DFT results

compound, symmetry, theory, result
MgIrIn, Pmmm, DFT (r2SCAN), wavelength (dip in reflectance) 420 nm; reflectance (dip in reflectance) 27 %
AuBi2Te, R-3m, r2SCAN+rVV10, mean Bader basin volume (Au) 26.0 Å³; mean Bader basin volume (Bi) 26.6 Å³; mean Bader basin volume (Te) 35.2 Å³
TaNiVS4, Imma, DFT (r2SCAN), states at Fermi level with spin-orbit coupling 0.32 per eV per atom; cohesive energy with spin-orbit coupling 5.09 eV/atom
TiCoRuSi, F-43m, DFT (r2SCAN), interband ε2 (3 eV) 25; interband ε2 (5 eV) 13
ScIrH3, Cmcm, DFT (r2SCAN), permittivity at 633 nm (ε1) 10; permittivity at 633 nm (ε2) 3.4
La4Ge2Te, I-42d, DFT (r2SCAN), mean Bader basin volume (La) 25.5 Å³; mean Bader basin volume (Ge) 35.9 Å³; mean Bader basin volume (Te) 39.8 Å³
Pb3OSeS, P21/m, r2SCAN+rVV10, energy above hull 16 meV/atom; cohesive energy 3.84 eV/atom; density 8.36 g/cm³; formation energy with spin-orbit coupling -0.744 eV/atom
Ba2ZnFeO6, Fm-3m, r2SCAN+U, mean Bader charge (Ba) 1.59 e; mean Bader charge (Zn) 1.42 e; mean Bader charge (Fe) 1.96 e; mean Bader charge (O) -1.10 e
La6Au2CN, P21/c, DFT (r2SCAN), formation energy -0.8 eV/atom
Ca3Pt4Si4, Immm, DFT (r2SCAN), plasma frequency 4.10 eV; rms Fermi velocity 5.71 ×10⁵ m/s; resistivity times mean free path 17.4 ×10⁻¹⁶ Ω m²; lowest plasma frequency 2.77 eV; highest plasma frequency 4.79 eV; resistivity times mean free path along best axis 13.3 ×10⁻¹⁶ Ω m²
wolframite-type MnMoO4, -, GW (G0W0 from r2SCAN), calculated band gap 2.1 eV
PdCuAl3, P3m1, DFT (r2SCAN), formation energy -0.5 eV/atom
orthorhombic BaCu2S2, -, DFT (r2SCAN), hydrostatic bulk modulus 73.1 GPa
Ag6Al, I4/mmm, DFT (r2SCAN), states at the Fermi level per eV per atom of its element (Ag 4d) 0.044; states at the Fermi level per eV per atom of its element (Al 3p) 0.35
YScO3, Ibca, DFT (r2SCAN), electron mass (along b) 0.92 m_e; electron mass (along a) 0.95 m_e; electron mass (along c) 1.0 m_e
Li2MnRhO6, C2, DFT (r2SCAN), mean electron effective mass 8.40 m_e